Ca3Ag2Al (Cmmm, #65) / PET-MAD-S 1.6 (machine-learned potential) (remark: without LO-TO splitting) / highest phonon wavenumber at q = 0 (without LO–TO splitting) 240 cm-1
Au2CdSiTe4 (I-42m) / r2SCAN meta-GGA / theoretical density 7.024 g/cc / mean distance to the closest neighbouring atom 2.642 angstrom / unit cell dimension a 6.327 angstrom / length of lattice vector c 12.34 angstrom / avg. NN distance at the Au site (4 neighbors) 2.724 angstrom
SrCdSn (P63mc, #186) / r2SCAN+rVV10+SOC / calculated band gap 0.00 eV
Ti3Cu2 (I4/mmm) / vdW-DF2 (remark: doubtful: it includes the strain energy of another functional's geometry) / enthalpy of formation -0.05 eV/atom